Simulation summary

An O atom (bonded to 1 In, 1 Ga and 1 Zn; 3.76 Å from the defect) at an O vacancy holding one H (charge -1; as H on metal; the missing O was bonded to 3 In; nearest metals In at 2.0 Å, In at 2.6 Å, In at 2.9 Å, Zn at 3.1 Å and In at 3.6 Å) in amorphous InGaZnO4 of low density (4.75 g/cm³) was studied in HSE06 on r2SCAN geometries (remark: such values missed their lab check; a learned potential made the glass; metals trap two of the electrons, and in HSE06 such forms are almost never as stable as charge +1), where its quadrupole coupling C_Q of ¹⁷O equals 5.23 MHz.